Calculated properties

When a 2D sheet of Hf4TiSnS12 in P-1 (2 layers thick) is calculated with hybrid DFT (HSE06), the electron affinity χ is 5.6 eV.

We ran PBE0@PBE on a sheet of SnPtS2Se2 in P2/m (2 layers) and found that its electron affinity χ is 4.3 eV.

We ran DFT-PBEsol on a Ga substitutional on Sn in a sheet of HfSnMoS6 (1-in-4 replacement) (remark: doubtful) and found that its electron affinity χ is 5.4 eV.

In experiments on SiO2 (amorphous), the electron affinity is 0.9 eV (300 K, approximate). When silica(110) in I-4 (18.8 Å thin film) is calculated with DFT-PBEsol, the electron affinity χ is 4.3 eV.

We ran DFT (LDA) on ordered Sb2Se1.5Te1.5(010) in C2/m (4.1 Å thin film) and found that its electron affinity χ is 3.8 eV.

We ran revPBE on ordered Na0.5K0.5Cl(11-20) in R-3m (8.5 Å thin film) and found that its electron affinity χ is 1.5 eV.

We ran PBE+D3(BJ) on a (100) film of Mg4ZnO5 (about 13 Å thick ({211} on the underlying cubic axes), with Sn for the outermost Mg) and found that its electron affinity χ is 4.2 eV.

We ran DFT-PBE on a 2D sheet of sodium hydroxide and found that its electron affinity χ is 1.5 eV.